First-principles data

When InSmBa3S6 (R-3c) is calculated with r2SCAN+rVV10 (remark: without LO-TO splitting), the highest zone-center phonon is 314 cm⁻¹.
When AuAlS2 (R-3m) is calculated with DFT-r2SCAN, the formation energy is -0.86 eV per atom.
We ran r2SCAN with spin–orbit coupling on p-type conduction in monoclinic Nb2Ca2O7 (remark: The holes are so heavy that they may hop rather than move in bands, which the calculation assumes) and found that its Seebeck coefficient at 600 K (doping 1e+18 per cm³) is 793 μV/K, its Seebeck coefficient at 600 K (doping 1e+19 per cm³) is 594 μV/K, its Seebeck coefficient at 600 K (doping 1e+20 per cm³) is 396 μV/K and its Seebeck coefficient at 600 K (doping 1e+21 per cm³) is 200 μV/K.
When KCr3Se3 (P63/m) (at 300 K) is calculated with DFT-r2SCAN, the lattice thermal conductivity is 2.1 W/(m K), the isotopically pure lattice thermal conductivity is 2.2 W/(m K), the lattice thermal conductivity in 100 nm grains is 1.7 W/(m K), the lattice thermal diffusivity is 1.3 mm²/s, the isochoric heat capacity is 1.70 MJ/(m³ K) and the heat capacity weighted anharmonic linewidth percent of frequency is 1.9.